DFT results

Crystal  Space group  Case  Method  Remark  Result  experimental value
Cu5Te4  P4mm  -  r²SCAN  -  current spin polarization P (majority minus minority) 0.00 %; ωp,min over all directions 2.40 eV; highest Drude plasma frequency along any direction 4.53 eV; resistivity–mean free path product 17.9 10⁻¹⁶ Ω m²; ρ0λ along the optimal transport axis 13.8 10⁻¹⁶ Ω m²; ρ × λ (worst-case axis) 43.9 10⁻¹⁶ Ω m²  -
CuGaSnTe4  I-4  temperature: 300  r²SCAN  -  largest eigenvalue of κ_lat (r2SCAN, phonon BTE, T = 300 K) 4.35 W m⁻¹ K⁻¹; isotope-pure κph at room temperature, averaged over directions (BTE, r2SCAN) 4.16 W m⁻¹ K⁻¹; four-phonon contribution to the total scattering rate of heat-carrying phonons at room temperature (BTE, r2SCAN) 9.6 %; MFP below which phonons contribute 50% of κ_lat at room temperature (r²SCAN, BTE) 85.7 nm; a-axis lattice thermal conductivity at room temperature (r2SCAN, phonon BTE) 3.95 W m⁻¹ K⁻¹; component of the lattice thermal conductivity tensor along b at room temperature (DFT-r2SCAN, BTE) 3.95 W m⁻¹ K⁻¹  -
MgZn3Be4Te8  P-4  -  HSE  -  net spin moment 0.0 μB/atom  -
ZnF2  Pa-3  -  a learned potential, harmonic, on a structure that the potential relaxed and DFT didn't  -  frequency of the softest zone-centre optic mode with a machine-learning interatomic potential (negative when imaginary) 99 cm^-1; highest Γ-point phonon frequency without LO-TO splitting (machine-learning potential) 466 cm^-1; lowest phonon frequency at cell-doubling wavevectors from a machine-learning potential (negative if imaginary) 91 cm^-1; frequency of the most unstable phonon mode with a machine-learned interatomic potential (negative, or 0 if all modes are stable) 0 cm^-1; upper limit of the phonon spectrum predicted by an ML potential 519 cm^-1; mean phonon frequency ⟨ω⟩ (MLIP) 271 cm^-1  ZnF2 (rutile, P42/mnm): highest zone-centre phonon 522 cm⁻¹ (single crystal, B2g mode)
As2Mg  P4_12_12, no. 92  -  r2SCAN+rVV10  -  shear modulus G 19 GPa; tensile modulus 50 GPa  -
Cu5Li2Zn5  P3m1, no. 156  -  r²SCAN  -  heat of formation -0.1 eV/atom  -
GaAl(BO3)2  R-3  -  r2SCAN with the gap of HSE06, with independent particles  -  max. principal optical refractive index extrapolated to zero photon energy 1.78; Wemple–DiDomenico oscillator energy 13.7 eV  -
monoclinic NiP2  -  -  r²SCAN  -  mass density 4.55 g cm⁻³; energy above the convex hull of competing phases 20 meV per atom; atomisation energy per atom 4.22 eV/atom  density 4.62 g/cm³
AgAlZn2  R-3m, no. 166  -  r²SCAN  -  theoretical energy gap 0.0 eV  -
Rh2InP  Pmmn  -  r²SCAN  -  mass density 8.93 g cm⁻³; energy above the convex hull of competing phases -42 meV per atom; atomisation energy per atom 4.89 eV/atom; N(EF) 0.28 per eV per atom  -
GeSn5  Ccce, no. 68  -  HSE  -  theoretical lowest direct bandgap 0.55 eV  -
RuZn5  I4/m, no. 87  -  GGA-PBEsol  -  volume 14 Å3/atom  -
CaHf2N3  P-3m1, no. 164  -  r²SCAN  -  plasma energy (minimum over polarisation directions) 2.95 eV; plasma frequency anisotropy ωp,mid/ωp,max along the principal axes 1; flat-surface absorptance averaged over the solar spectrum 49 %; daylight transmittance at a film thickness of 10 nm 86 %; −ε1/ε2 at 633 nm 0.68; reflectivity at 633 nm 36 %  -
SiTaTe  P4/nmm, no. 129  spin-orbit: if heavy  the Boltzmann equation for a metal (r2SCAN, scaled by Ziman's formula, with PBEsol's spin-orbit correction)  -  Ziman resistivity ρe-ph at T = 77 K (r²SCAN plus SOC correction, if any) 6.42 uOhm cm  -
Bi2Cd  Pnnm, no. 58  -  r2SCAN, intrinsic part, bands filled at 300 K  -  unconventional spin Hall conductivity (r²SCAN, spin polarisation along the spin flow) 142 ħ/e S/cm; r2SCAN SHC 896 ħ/e S/cm  -
GeS4Zn2  I-4, no. 82  -  r²SCAN  -  shear modulus G 31 GPa; tensile modulus 77 GPa  -
YRu3B2  P6/mmm  spin-orbit: if heavy  anisotropic Eliashberg theory in r2SCAN  -  anisotropic Eliashberg Tc (r2SCAN, with any spin-orbit correction) 5.5 K  -
NOP  I2_12_12_1, no. 24  (100) face  r²SCAN  -  VBM depth below vacuum 8.7 eV  -
O13Ta2Ti4  Ima2, no. 46  -  r2SCANh  -  theoretical energy gap 3.4 eV  -
LiNbO3-type FeInO3  -  -  r2SCAN+U  -  heat of formation -1.8 eV/atom  -
Ga2Se5  C2, no. 5  -  r2SCANh  -  low-frequency dielectric constant 10  -
NiO7Si2Sn  C2, no. 5  temperature: 300  Boltzmann equation in r2SCAN+U  without scattering by spins  orientation-averaged phonon thermal conductivity at room temperature from r²SCAN+U Boltzmann transport calculations 3.23 W m⁻¹ K⁻¹; r2SCAN+U phonon thermal conductivity at room temperature in the direction of poorest heat conduction 2.90 W m⁻¹ K⁻¹; lattice thermal conductivity anisotropy κ_max/κ_min at room temperature (r2SCAN+U, BTE) 1.34  -
Cd3Cs2Se6Sn  C2/c, no. 15  -  HSE  -  theoretical energy gap 2.0 eV  -
Al6Sb4O15  P3  -  r²SCAN  -  volume 13 Å3/atom  -